Computed values

Calculations on cubic LiIn2 intermetallic in F-43m with linear response in PBEsol yield an electron-phonon mass enhancement parameter λ of 0.59.
Calculations on fluorite-type NbH2 in Fm-3m with linear response in PBEsol yield an electron-phonon mass enhancement parameter λ of 0.39.
Calculations on tetragonal strontium osmium phosphide SrOs2P2 in I4/mmm with linear response in PBEsol yield an electron-phonon mass enhancement parameter λ of 0.47.
With linear response in PBEsol, we obtain for cubic RhPo2 in Pa-3 an electron-phonon mass enhancement parameter λ of 0.72.
With linear response in PBEsol, we obtain for cubic LiGa3 intermetallic in Pm-3m an electron-phonon mass enhancement parameter λ of 0.68.
Calculations on tetragonal Ba2Zn intermetallic in I4/mmm with linear response in PBEsol yield an electron-phonon mass enhancement parameter λ of 0.55.
With linear response in r²SCAN, we obtain for hexagonal Tc2BH in P63/mmc an electron-phonon mass enhancement parameter λ of 0.25.
With linear response in PBEsol, we obtain for cubic Li2PtAl intermetallic in F-43m an electron-phonon mass enhancement parameter λ of 0.35.
With linear response in PBEsol, we obtain for cubic palladium gallium antimonide PdGaSb in F-43m an electron-phonon mass enhancement parameter λ of 0.57.
Calculations on cubic PdSbSe in P213 with linear response in PBEsol yield an electron-phonon mass enhancement parameter λ of 0.38.
With linear response in PBEsol, we obtain for monoclinic Zr5Os intermetallic in C2/m an electron-phonon mass enhancement parameter λ of 0.87.
With linear response in PBEsol, we obtain for RaIrSb in P213 an electron-phonon mass enhancement parameter λ of 0.19.
With linear response in PBEsol, we obtain for LiNbRu2 in Fm-3m an electron-phonon mass enhancement parameter λ of 0.82.
With linear response in PBEsol, we obtain for TlHf2C MAX phase an electron-phonon mass enhancement parameter λ of 0.16.
With linear response in PBEsol, we obtain for tetragonal Pd5GaBi intermetallic in P4/mmm an electron-phonon mass enhancement parameter λ of 0.15.
With linear response in r²SCAN, we obtain for cubic Pt7Ga intermetallic in Fm-3m an electron-phonon mass enhancement parameter λ of 0.61.